Calculations on the mean line of the regular N atoms inside the h-BN in a stack of h-BN on monolayer MoS2 with PBEsol on HSE06+D3(BJ) geometries (remark: one small model of the interface) yield a 1σ site-to-site variation in initial-state ΔBE(N 1s) of 0.00 eV.

With PBEsol on HSE06 geometries, we obtain for the mean line of the regular N atoms inside the GaN in a stack of SiO2 on GaN(1-100) (remark: one small model of the interface) a 1σ site-to-site variation in initial-state ΔBE(N 1s) of 0.05 eV.

Calculations on the mean line of the regular N atoms inside the Al0.25Ga0.75N in a stack of Al₂O₃-on-Al₀.₂₅Ga₀.₇₅N heterostructure with (0001) substrate orientation with PBEsol on HSE06 geometries (remark: one small model of the interface; the glass has partly ordered) yield a 1σ site-to-site variation in initial-state ΔBE(N 1s) of 0.15 eV.

With PBEsol on r2SCAN geometries, we obtain for the mean line of the regular N atoms inside the electrode in a stack of TaN(001)/a-Al₂O₃/TaN(001) MIM structure with 4.8 added oxygen atoms per nm² (remark: one small model of the interface; the stack has a lower, rebuilt form) a 1σ site-to-site variation in initial-state ΔBE(N 1s) of 0.10 eV.